Simulation summary

Q: What does LAK on r²SCAN geometries give for an O atom (of a hydroxyl; neighbours Ga at 1.94 Å (which has 6 O), Ga at 2.07 Å (5 O), Zn at 2.50 Å (5 O); H at 0.972 Å; 0.97 Å from the defect) at interstitial H (charge -1; as a hydroxyl; nearest metals Ga at 2.4 Å, Ga at 2.5 Å, Zn at 2.5 Å, Ga at 2.6 Å and In at 2.7 Å) in amorphous InGaZnO4 (cooled at 3 K/ps) (remark: such values missed their lab check; a learned potential made the glass; metals trap two of the electrons, and in HSE06 such forms are almost never as stable as charge +1; includes a lasting rearrangement of the glass)?
A: The ¹⁷O quadrupole coupling C_Q (eQV_zz/h) is -6.54 MHz and the electric field gradient asymmetry parameter is 0.52.